a slab model of the tetragonal HfO2 (100) surface (P42/nmc, free-standing, 8 cation layers) (indexed with a = 3.6 Å, b = 3.6 Å, c = 5.2 Å, coverage of 2 H2O per 37 Å² on each surface) was studied in r2SCAN+rVV10 (remark: not checked against measurements), where its formation energy relative to monoclinic P21/c bulk and gas-phase H2O at 0 K equals 208.1 meV per cation and its relative energy of the parent bulk polymorph, referenced to bulk monoclinic P21/c equals 127.8 meV per cation.
Li on Zn's site next to N on O's site in InGaZnO4 (P2/m) (Ga and Zn ordered in rows, charge -1, spin 1/2, on the O site with 2 Ga and 2 Zn at a mean 2.03 Å, about Cs symmetry) was studied in PBEsol on HSE06 geometries, where its total spin-up minus spin-down population of the Ga atoms equals -0.01 electrons, its total spin-up minus spin-down population of the In atoms equals 0.00 electrons, its total spin-up minus spin-down population of the Li atoms equals 0.01 electrons, its total spin-up minus spin-down population of the N atoms equals 0.80 electrons, its total spin-up minus spin-down population of the O atoms equals 0.19 electrons and its total spin-up minus spin-down population of the Zn atoms equals 0.01 electrons.
CH3C(CH)C(CH3)CHO adsorbed on Ru(10-15) was studied in r2SCAN+rVV10//rev-vdW-DF2 (remark: the same calculation in rev-vdW-DF2 missed its lab check), where its ΔEf (vs. CH4(g), H2O(g), H2(g)) equals 4.29 eV.
A surface O atom (bonded to H, and to F of the adsorbate; accepting an H bond from O, donating an H bond to O; 1.0 Å above the adsorbate-free surface's top heavy atom) beside reacted F2 (split into F (on Si) and FHO (with OH from the slab, with no bond to the surface)) on α-cristobalite SiO2(101) with 4.9 single silanols per nm² (coverage 0.61 per nm²) was studied in r2SCAN+rVV10 (remark: other products may be lower), where its internuclear distance of the oxygen-hydrogen bond equals 0.99 Å, its bond length between surface O and adsorbate F equals 1.43 Å, its H-bond distance as acceptor, measured to the H on the donor O equals 1.88 Å and its H-to-acceptor separation in the H bond donated to oxygen equals 1.76 Å.